Simulation summary

reaction Mo(CH2CHCH2)Cp(CO)2* → Mo(CH2CHCH2)(CO)2* + (Cp)* on Mo(110) precovered with 1.7 (Cp) per nm², simulation cell of 1.75 nm² in the surface plane / RPBE//rev-vdW-DF2 (remark: a lower path may have been missed; only an estimate, as no saddle converged; DFT didn't follow the whole path) / TS energy vs. gas-phase reactant: 0.31 eV
gas-phase ligand exchange between B(CH3)3 and Si2H6 to form BH(CH3)2 and CH3SiH2SiH3 / PBE0-D3(BJ)//ωB97X-D3(BJ) (remark: not checked against measurements) / enthalpy of activation at 298 K (singlet pathway, from separated reactants): 93.2 kJ/mol
SiO2 layer on Si(110), Si dangling bond (backed by three Si, a centre of the Pb family) near the interface, d_int = 0.9 Å (in Si, from interface #2) / HISS (remark: one site in one model; the same calculation in HSE06 failed its lab check) / Hubbard U of the defect level, U_eff, with q = 0 as the middle charge state: 1.23 eV
In2O3 in the amorphous state, In atom (bonded to 6 O at 2.03 to 2.32 Å), quenched, defect-free, sample ID 2 / HSE06 on r²SCAN geometries (remark: such values missed their lab check, which had only other elements; a learned potential made the glass) / ¹¹⁵In NQCC (C_Q): -273 MHz
β-Si3N4, point defect As_N, charge -1, spin 1/2, on the N site with 3 Si at a mean 1.74 Å, about C1 symmetry, nucleus: N with 3 Si at 1.71 to 1.76 Å, 1.76 Å from the atom with the most spin / PBEsol on HSE06 geometries (remark: this charge is never the stable one) / ¹⁴N isotropic hyperfine coupling constant: 76.2 MHz / ¹⁴N dipolar HFCC A_dip (A∥ = A_iso + 2A_dip): 3.34 MHz / atomic spin population (Voronoi partitioning): 0.092 electrons
amorphous InGaZnO4, O atom (bonded to 2 Ga and 1 Zn; 3.45 Å from the defect) at an O vacancy (charge 0; the missing O was bonded to 1 In and 3 Zn; nearest metals In at 1.5 Å, Zn at 2.0 Å, Zn at 2.1 Å, Zn at 2.2 Å and Ga at 3.9 Å) / HSE06 on r²SCAN geometries (remark: such values missed their lab check; a learned potential made the glass) / oxygen-17 quadrupolar coupling C_Q: 5.33 MHz
reactant complex of the gas-phase ligand exchange Pt(MeCp)(CH3)3 + AlH(CH3)2 → PtH(MeCp)(CH3)2 + Al(CH3)3, singlet spin state / ωB97X-D3(BJ) / length of the Pt–C bond that is cleaved in the reaction: 2.03 Å / MBO(Pt–C) for the bond broken during the reaction: 1.00 / length of the Al–H bond that is cleaved in the reaction: 1.68 Å / MBO(Al–H) for the bond broken during the reaction: 0.46 / separation of the platinum and hydrogen atoms between which the reaction forms a bond: 1.71 Å / bond order (Mayer) of the Pt–H bond formed on going from reactants to products: 0.43
the gas-phase dissociative electron attachment e⁻ + InClI2 → InClI⁻ + I / ωB97M-V//ωB97X-D3(BJ) (remark: not checked against measurements) / thermodynamic threshold (T = 0 K): -0.77 eV
CF2 on a Si(100)-(2×1) slab whose dimers each hold one OH and one H, with all OH on the same side of the row, intact molecule, surface coverage 0.85 nm^-2 / RPBE-D3//r²SCAN+rVV10 (remark: not checked against measurements; at best metastable, as a reacted form is lower in r2SCAN+rVV10) / Ead (negative values indicate attraction to the surface): -0.32 eV
gas-phase ion-pair formation e⁻ + Ru(CO)4(PMe3) → Ru(CO)3(PMe3)⁻ + CO⁺ + e⁻ / ωB97M-V//ωB97X-D3(BJ) (remark: not checked against measurements) / thermodynamic threshold (T = 0 K): 14.54 eV
a-Al2O3 (7.2 OH/nm²), reaction OH* + Hthd → thd* + H2O (Hthd = 2,2,6,6-tetramethyl-3,5-heptanedione (enol)), 10 Pa gas pressure, 2.22 nm² cell / transition-state theory on ωB97M-V//r²SCAN+rVV10 (remark: r2SCAN+rVV10 missed its lab check on sticking probabilities; one patch of a glass that a learned potential made; the slab has a lower form) / log10 of the net rate per site in s⁻¹ at 150 °C, for this reaction in the absence of competing ones: 4.2 / log10 of the net rate per site in s⁻¹ at 250 °C, for this reaction in the absence of competing ones: 4.2 / log10 of the net rate per site in s⁻¹ at 350 °C, for this reaction in the absence of competing ones: 4.0 / log10 of the net rate per site in s⁻¹ at 450 °C, for this reaction in the absence of competing ones: 3.5
polar orthorhombic (Pca21) ZrO2 with Y on 6.25% of the cation sites, Ge on 3.12% of the cation sites and compensating vacancies on 1.56% of the O sites, stress-free, one quasi-random Zr29Y2GeO63 cell, single domain, axis 1 the long one and 3 along the polarization as counted from fluorite / DFT-HSE06 (remark: not checked against measurements) / 31 component of the piezoelectric stress tensor e: -1.15 C m⁻² / 32 component of the piezoelectric stress tensor e: -1.34 C m⁻² / 15 component of the piezoelectric stress tensor e: -0.05 C m⁻² / 24 component of the piezoelectric stress tensor e: 0.70 C m⁻²